Calculated properties

We ran ωB97M-V//ωB97X-D3(BJ) on gaseous C2F4 (name: tetrafluoroethylene) (remark: the ion is at best metastable) and found that its AEA is -0.03 eV.
When gaseous TiClBr (name: bromochlorotitanium) is calculated with B2GP-PLYP-D3(BJ)//ωB97X-D3(BJ) (remark: not checked against measurements; a ground state's spin is unsure; the ion may have a lower form), the AEA is 1.27 eV and the VDE (anion) is 1.47 eV.
We ran B2GP-PLYP-D3(BJ)//ωB97X-D3(BJ) on gaseous Ru(C2H4)(CO) (name: carbonyl(ethylene)ruthenium) (remark: not checked against measurements; a ground state's spin is unsure; spin-contaminated) and found that its AEA is 1.12 eV.
We ran ωB97M-V//ωB97X-D3(BJ) on gaseous Ni(CO)3(PH3) (name: tricarbonyl(phosphine)nickel) (remark: not checked against measurements) and found that its adiabatic EA (anion relaxes to weakly associated fragments) is 0.17 eV and its vertical detachment energy of the anion (weakly bound fragments) is 1.09 eV.
We ran B2GP-PLYP-D3(BJ)//ωB97X-D3(BJ) on gaseous Si(iPr)F2 (name: difluoro(isopropyl)silicon) and found that its AEA is 1.59 eV.
When gaseous NiPr (name: isopropylnitrene) is calculated with ωB97M-V//ωB97X-D3(BJ), the AEA is 0.26 eV.
When gaseous Ni(OAc) (name: (acetato)nickel) is calculated with ωB97M-V//ωB97X-D3(BJ) (remark: not checked against measurements; a ground state's spin is unsure), the AEA is 0.69 eV and the VDE (anion) is 1.19 eV.
We ran ωB97M-V//ωB97X-D3(BJ) on gaseous TeHCl (name: chlorohydridotellurium) and found that its AEA is 1.71 eV.
When gaseous HfF2(NMe2)2 (name: bis(dimethylamido)difluorohafnium) is calculated with r²SCAN-D4//ωB97X-D3(BJ) (remark: not checked against measurements; the ion is at best metastable; a dipole-bound anion wouldn't show in this basis), the AEA is -0.13 eV.
When gaseous Zn(OH)(Me-amd) (name: (N,N'-dimethylacetamidinato)(hydroxo)zinc) is calculated with PBE0-D3(BJ)//ωB97X-D3(BJ) (remark: not checked against measurements; the ion is at best metastable; a dipole-bound anion wouldn't show in this basis), the AEA is -0.20 eV.
When gaseous AlEt3 (name: triethylaluminium) is calculated with B2GP-PLYP-D3(BJ)//ωB97X-D3(BJ) (remark: not checked against measurements; the ion is at best metastable), the AEA is 0.00 eV and the VDE (anion) is 0.71 eV.
When gaseous CoI(CO)2 (name: dicarbonyliodocobalt) is calculated with PBE0-D3(BJ)//ωB97X-D3(BJ) (remark: not checked against measurements), the AEA is 1.85 eV.
When gaseous Ir(N2) (name: (dinitrogen)iridium) is calculated with PBE0-D3(BJ)//ωB97X-D3(BJ) (remark: not checked against measurements; includes a large, rough spin-orbit shift; a ground state's spin is unsure), the AEA is 1.16 eV and the VDE (anion) is 1.16 eV.
When gaseous Y(SiH3)2 (name: bis(silyl)yttrium) is calculated with ωB97M-V//ωB97X-D3(BJ) (remark: not checked against measurements), the AEA is 1.53 eV.
When gaseous C9H12 (SMILES CC1=C(C)C(C)=C(C)[C]1) is calculated with ωB97M-V//ωB97X-D3(BJ) (remark: not checked against measurements), the AEA is 1.32 eV.
We ran r²SCAN-D4//ωB97X-D3(BJ) on gaseous TiFCl (name: chlorofluorotitanium) (remark: not checked against measurements; a ground state's spin is unsure) and found that its AEA is 1.01 eV and its VDE (anion) is 1.12 eV.
We ran ωB97M-V//ωB97X-D3(BJ) on gaseous SnH3(SiH3) (name: trihydrido(silyl)tin) (remark: not checked against measurements; the ion is at best metastable) and found that its AEA is -0.06 eV and its VDE (anion) is 1.19 eV.
We ran ωB97M-V//ωB97X-D3(BJ) on gaseous Mg(NEtMe) (name: (ethylmethylamido)magnesium) (remark: not checked against measurements) and found that its AEA is 1.17 eV.
When gaseous NbO(OH) (name: hydroxooxoniobium) is calculated with CCSD(T)//ωB97X-D3(BJ) (remark: not checked against measurements; a ground state's spin is unsure), the AEA is 1.13 eV and the VDE (anion) is 1.29 eV.
When gaseous (CF3)2CHOH (name: hexafluoroisopropanol) is calculated with r²SCAN-D4//ωB97X-D3(BJ) (remark: not checked against measurements), the adiabatic EA with rearrangement of the anion is 0.43 eV and the vertical detachment energy (VDE) of the structurally rearranged anion is 4.12 eV.
When gaseous SnH3Me (name: trihydrido(methyl)tin) is calculated with PBE0-D3(BJ)//ωB97X-D3(BJ) (remark: not checked against measurements; the ion is at best metastable), the AEA is -0.53 eV and the VDE (anion) is 0.87 eV.
We ran r²SCAN-D4//ωB97X-D3(BJ) on gaseous AlMeF2 (name: difluoro(methyl)aluminium) (remark: not checked against measurements) and found that its AEA is 0.53 eV and its VDE (anion) is 1.45 eV.
When gaseous Ir(MeCp)(cod) (name: (1,5-cyclooctadiene)(methylcyclopentadienyl)iridium) is calculated with r²SCAN-D4//ωB97X-D3(BJ) (remark: not checked against measurements; the ion is at best metastable), the AEA is -0.53 eV and the VDE (anion) is 0.33 eV.
We ran r²SCAN-D4//ωB97X-D3(BJ) on gaseous COS (name: carbonyl sulfide) (remark: not checked against measurements; the ion is at best metastable) and found that its AEA is 0.05 eV and its VDE (anion) is 1.48 eV.
When gaseous Si2H5(NiPr2) (name: (diisopropylamino)disilane) is calculated with r²SCAN-D4//ωB97X-D3(BJ) (remark: this method's mean absolute error is over its lab check's limit; the ion is at best metastable), the AEA is -0.42 eV.
When gaseous TiCp(OMe)2 (name: (cyclopentadienyl)dimethoxotitanium) is calculated with r²SCAN-D4//ωB97X-D3(BJ) (remark: not checked against measurements; a ground state's spin is unsure; more diffuse functions might bind the anion more; the ion is at best metastable), the AEA is -0.10 eV and the VDE (anion) is 0.00 eV.
When gaseous CuCp (name: (cyclopentadienyl)copper) is calculated with CCSD(T)//ωB97X-D3(BJ) (remark: not checked against measurements; a structure keeps a stray imaginary mode), the AEA is 0.78 eV and the VDE (anion) is 1.19 eV.
When gaseous SnH3(tBu) (name: (tert-butyl)trihydridotin) is calculated with PBE0-D3(BJ)//ωB97X-D3(BJ) (remark: not checked against measurements; the ion is at best metastable), the AEA is -0.33 eV and the VDE (anion) is 0.91 eV.
When gaseous GeF(NH2)3 (name: triaminofluorogermane) is calculated with CCSD(T)//ωB97X-D3(BJ) (remark: not checked against measurements; the ion is at best metastable), the AEA is -0.54 eV and the VDE (anion) is 1.64 eV.
We ran r²SCAN-D4//ωB97X-D3(BJ) on gaseous HfMe4 (name: tetramethylhafnium) (remark: not checked against measurements; the ion is at best metastable) and found that its AEA is -0.28 eV and its VDE (anion) is 0.64 eV.
We ran ωB97M-V//ωB97X-D3(BJ) on gaseous SnMe2(NC4H8) (name: dimethyl(pyrrolidino)tin) (remark: not checked against measurements) and found that its AEA is 1.75 eV.
We ran PBE0-D3(BJ)//ωB97X-D3(BJ) on gaseous NbI (name: niobium monoiodide) (remark: not checked against measurements; a ground state's spin is unsure) and found that its AEA is 1.34 eV.